Q: What does PET-OMat-S (machine-learned potential) give for a (111) slab of Ge (10.0 Å film, hydrogen-capped)?
A: The surface energy relative to the bulk and H2 molecules is 0.223 J/m².